First-principles data

Q: What does PBEsol give for Nb6WC2O5 (space group P3m1)?
A: The formation energy is -1.24 eV atom⁻¹.

Q: What does PBEsol give for F1 Hf1 N1 (space group #216)?
A: The formation energy is -2.38 eV atom⁻¹.

Task: estimate the r2SCAN result for Ir1 Si1 Zr1 (space group #62) (remark: doubtful: it includes the strain energy of another functional's geometry).
Answer: formation energy -1.21 eV atom⁻¹

Task: estimate the r2SCAN result for a free-standing 2D crystal of Se1 Te3 W2 (remark: doubtful: it includes the strain energy of another functional's geometry).
Answer: formation energy -0.20 eV atom⁻¹

Task: estimate the TPSS result for LuSbAs (space group C2) (remark: doubtful: it includes the strain energy of another functional's geometry).
Answer: formation energy -0.80 eV atom⁻¹

Q: What does MACE-MPA-0 (machine-learned potential) give for a sheet of TiReS2Se2?
A: The formation energy is -0.73 eV atom⁻¹.

Q: What does PBEsol give for F1 Hg1 Mg1 N1 (space group #156)?
A: The formation energy is -0.79 eV atom⁻¹.

Task: estimate the PBEsol result for C1 Hf3 N5 Zr3 (space group #10).
Answer: formation energy -1.83 eV atom⁻¹

Q: What does PBE give for C2 Ge3 Si3 Zr2 (space group #160)?
A: The formation energy is 0.18 eV atom⁻¹.

Q: What does PBE give for Ba2 Se6 Sn1 Ti1 (space group #123)?
A: The formation energy is -1.11 eV atom⁻¹.

Q: What does LDA give for InB5N6 (space group R32) (remark: doubtful: it includes the strain energy of another functional's geometry)?
A: The formation energy is -0.97 eV atom⁻¹.

Q: What does PBE give for Ge1 Se2 Sn1 (space group #99) (remark: doubtful: it includes the strain energy of another functional's geometry)?
A: The formation energy is -0.14 eV atom⁻¹.

Task: estimate the MACE-MPA-0 (machine-learned potential) result for As1 Li2 S4 Sc1 (space group #12).
Answer: formation energy -1.17 eV atom⁻¹

Task: estimate the BLYP result for F8 Pb1 Sr3 (space group #221).
Answer: formation energy -3.67 eV atom⁻¹

Q: What does PET-OMat-S+D3(BJ) (machine-learned potential) give for Al2PAs (space group R3m)?
A: The formation energy is -0.49 eV atom⁻¹.

Q: What does PBE give for GeO2 (space group C2)?
A: The formation energy is -1.59 eV atom⁻¹.
When GeO2 (phase not stated) is measured, the formation enthalpy is -580 kJ/mol (298 K).